{"formula": "Ni₂ZnAl₂", "sg": "P4/mbm", "case": "Li at the Zn position, with 25% lithium", "xc": "r2SCAN meta-GGA", "lattice parameter a [angstrom]": 6.725, "unit cell dimension c [angstrom]": 2.818, "average nearest-neighbor distance at the 14-coordinate dopant site [angstrom]": 2.810, "ΔV_atom/V_atom [%]": 0.095}
{"formula": "rutile-type IrO₂", "case": "P at the Ir position, 1 out of 8", "xc": "r2SCAN meta-GGA", "remark": "doubtful", "substitution energy E_sub [eV]": -1.79}